First-principles data

| Compound | Space group | Case | Theory | Remark | Result |
|---|---|---|---|---|---|
| MgLu<sub>2</sub>TiO<sub>6</sub> (magnesium lutetium titanium oxide) | P2<sub>1</sub>/c | substitutional Sc impurity at the Ti site (Sc<sub>Ti</sub>), 1 in every 4 substituted | HSE06 | doubtful: the cell isn't fully relaxed | calculated widest gap near the Fermi level 4.543 eV; calculated gap between filled and empty levels 0.455 eV; net spin moment of the cell 1 μB; largest spin moment on one atom 0.267 μB |
| SbSeCl | R-3m | isolated sheet, 5-layer-thick film | r2SCAN+D4 | - | hole mass (harmonic mean over directions) 1.437 m_e |
| K<sub>2</sub>NaH<sub>3</sub>Cl<sub>6</sub> | C2/m | - | rSCAN | doubtful: it includes the strain energy of another functional's geometry | energy of formation -1.4 eV per atom |
| Fe<sub>5</sub>Co intermetallic | P-3m1 | (11-20) facet, 5.9 Å thick film | PBEsol | - | density of states within about 0.2 eV of the Fermi level 0.931 states/eV per atom; spin polarisation near the Fermi level -39.71 %; largest spin moment on one atom 2.717 μB |
| InAlAsSb | P3m1 | neutral Al-on-As antisite (Al<sub>As</sub>), 36-atom supercell | PBEsol | doubtful | net spin moment of the cell 0.248 μB; largest spin moment on one atom 0.029 μB |
| CuAl<sub>2</sub>Se<sub>4</sub> (copper aluminum selenide) | P-42m | neutral Se monovacancy (V<sub>Se</sub>), 28-atom supercell | HSE12s | - | density of states within about 0.4 eV of the Fermi level 0.349 states/eV per atom |
| Mg2MnI4Br2 | C2/m | - | PBEsol+DMFT | - | calculated band gap 3.9 eV |
| InGa<sub>3</sub>P<sub>4</sub> (indium gallium phosphide) | P-4m2 | neutral P-on-In antisite (P<sub>In</sub>), 32-atom supercell | HSE06 | - | calculated widest gap near the Fermi level 0.672 eV; calculated gap between filled and empty levels 0.633 eV |
| Sr<sub>2</sub>Ca<sub>2</sub>SbBiO | I4mm | (100) facet, 4.8 Å thick film | r²SCAN | - | mean distance to the nearest neighbour 2.704 Å; distance between the film's outermost nuclei 2.946 Å; shortest distance between two atoms 2.345 Å |
| In2GaAlTe4 | C2 | (100) surface, 7.0 Å film | WC | doubtful: it includes the strain energy of another functional's geometry | surface energy 0.4 J/m² |
| MnGeCl<sub>4</sub> | C2/m | neutral Cl-on-Ge antisite (Cl<sub>Ge</sub>), vs. pure elements, 36 atoms/cell | rVV10 | doubtful: the cell isn't fully relaxed | defect formation energy 3.0 eV |
| Ca<sub>8</sub>Bi<sub>5</sub>S (calcium bismuth sulfide) | I-4 | neutral Ca monovacancy (V<sub>Ca</sub>) (9-fold site), 28-atom supercell | r²SCAN | - | mean outward shift of the defect site's first shell of neighbours -0.168 Å; largest shift of a host atom 0.946 Å |
| Ba2PoMnO6 | Fm-3m | (110) surface, 8.7 Å film | PBEsol | not the ground state | surface energy 1.2 J/m² |
| HfSeTe | P1 | neutral Se monovacancy (V<sub>Se</sub>) (site 1 of 5), 30-atom supercell | r2SCAN+D3(BJ) | - | mean outward shift of the defect site's first shell of neighbours 0.380 Å; largest shift of a host atom 0.415 Å |
| BaYPt2 | P4/mmm | - | PBEsol | - | energy of formation -0.9 eV per atom |
| MgAg2SiS4 | I-42m | - | rSCAN | - | calculated widest gap near the Fermi level 1.938 eV; calculated gap between filled and empty levels 1.938 eV |